DFT results

formula & symmetry & case & functional & remark & result \\
\hline
Mg2Cd3Se2Te3 & Cm & - & HSE06 & - & lattice constant a 14.86 Å; lattice constant b 4.485 Å; lattice constant c 10.96 Å; density 4.859 g/cm³; mean distance to the nearest neighbour 2.687 Å; β of the conventional cell 119.9 ° \\
ordered InAs$_{0.8}$Sb$_{0.2}$ & Cm, monoclinic & neutral indium interstitial (In$_{i}$), 30-atom supercell, elemental reference states & vdW-DF-C09 & doubtful: it includes the strain energy of another functional's geometry & defect formation energy 2.17 eV \\
Cd4S3Se & Pmn21 & Ga substituting for Cd (site 1 of 3), 1 in 16 & PET-MAD-S 1.6 (machine-learned potential) & - & substitution energy 0.31 eV \\
intermetallic LaCu$_{2}$ & - & (110)-cut slab, approx. thickness 13 Å, Au instead of the outermost Cu & GGA-PBEsol & - & calculated band gap 0.00 eV \\
intermetallic Sr$_{2}$Cu (1 0 1) surface & I4/mcm, tetragonal & thickness t = 10.3 Å & r²SCAN & - & mean distance to the nearest neighbour 2.896 Å; distance between the film's outermost nuclei 8.761 Å; shortest distance between two atoms 2.444 Å \\
BaSrTi$_{2}$Sn$_{4}$O$_{12}$ & I4mm, tetragonal & - & r²SCAN & - & volume 13.1 Å³ per atom \\
ordered Cd$_{0.5}$Zn$_{0.5}$S (0 1 0) surface & Pna2$_{1}$, orthorhombic & thickness t = 11.9 Å & HISS & - & calculated band gap 3.54 eV \\
CsKNaUCl$_{6}$ & F-43m, cubic & - & r²SCAN & - & energy of formation -2.23 eV per atom \\
potassium rubidium tin oxide (KRbSn$_{2}$O$_{3}$) & R-3m, rhombohedral & - & SCAN & - & mean electron mass 0.31 electron masses \\
SnSeTe & Pnma & (010) surface, 8.0 Å film & GGA-PBEsol & - & mean distance to the nearest neighbour 2.681 Å; distance between the film's outermost nuclei 6.314 Å; shortest distance between two atoms 2.577 Å \\
MnAlF5 & Cmcm & Fe substituting for Mn, 1 in 6 & r²SCAN & - & net spin moment of the cell 29 μB; largest spin moment on one atom 4.372 μB \\
Ca2CdBi2 & Cmc21 & (100) surface, 4.7 Å film & LDA & doubtful: it includes the strain energy of another functional's geometry & surface energy 0.77 J/m² \\